## Ca1 Ga4 (I4/mmm)
r2SCAN meta-GGA results
crystal density: 5.34 g/cc
energy relative to competing phases: -25 meV/atom
energy of cohesion: 3.11 eV atom⁻¹
density of states at the Fermi level: 0.15 per eV per atom

## Mg3 O10 P2 Sn1 (P21/c)
r²SCAN+rVV10 results
crystal density: 3.74 g/cc
energy relative to competing phases: 55 meV/atom
energy of cohesion: 5.45 eV atom⁻¹

## Pa1 Pb1 Pd6 (P4/mmm)
r2SCAN meta-GGA results
volume: 17.3 Å3/atom

## Cu3 O12 Ru4 (Im-3)
r²SCAN+U results
total magnetic moment per atom: 0.37 μ_B/atom

## C2 Hf2 N2 Sc1 Zr1 (R-3m), (01-18) face
RPBE results
RPBE adsorption energy of H: -0.17 eV

## Ag1 F3 S1 Sr2 (P4/nmm)
r2SCAN meta-GGA results
compression modulus: 68 GPa

## Ti9Nb9Zn17Ga37 (Immm)
r2SCAN meta-GGA results
modulus of rigidity: 67 GPa
modulus of elasticity: 171 GPa

## KHC2O (P1)
r²SCAN+rVV10 results
compression modulus: 42 GPa